Simulation summary

crystal, case, functional, remark, mean 2D Young's modulus [N/m]
PbTiO3, sheet, PET-OMAD-S (machine-learned potential), doubtful, 83.93
NbS2 (niobium disulphide), 2D form, GGA-PBEsol, -, 91.44
GeHgS2, 2D form, GGA-PBEsol, -, 9.08
MgO (magnesia), 2D form, PET-MAD-S 1.6 (machine-learned potential), -, 115.5